According to RPBE//rev-vdW-DF2, CH3OH on CO-precovered Ru(0001) (5.9 CO/nm²) (lateral cell area: 1.02 nm²) (remark: the same calculation in rev-vdW-DF2 missed its lab check on clean surfaces) has a binding energy to the surface (negative if bound) of -0.06 eV and a coverage-induced change in adsorption energy from the clean surface (positive if weaker) of 0.06 eV. According to rev-vdW-DF2, RhCl(CO)2 on Zn-precovered Rh(111) (15.9 Zn/nm²) (lateral cell area: 1.01 nm²) (remark: this method missed its lab check on clean surfaces; it may split as it lands) has a binding energy to the surface (negative if bound) of -2.18 eV and a coverage-induced change in adsorption energy from the clean surface (positive if weaker) of 1.40 eV.